Computed values

According to r²SCAN+rVV10, the (11-1) surface of Pb3Bi2Te6 in C2/m has a γ_surf of 0.34 J m⁻². According to r2SCAN, the (110) La3BiO7 surface in Cmcm, No. 63 has a γ_surf of 0.98 J m⁻².